SbFeO2F2 (C2/c), -1% equibiaxial strain in (100)
functional: PBEsol
remark: doubtful
mean electron effective mass: 6.39 electron masses

Nb4VCr2N7 (C2/m)
functional: MACE-MPA-0 (machine-learned potential)
volume: 10.2 Å³ per atom

GdPd2P2 (I4/mmm), with the lattice vectors of CaPd2P2
functional: PET-OMat-S (machine-learned potential)
remark: without LO-TO splitting
highest zone-center phonon frequency: 422 cm⁻¹

NaCl-type scandium antimonide, with the lattice vectors of ScBi
functional: PET-OMat-S (machine-learned potential)
remark: without LO-TO splitting
highest zone-center phonon frequency: 167 cm⁻¹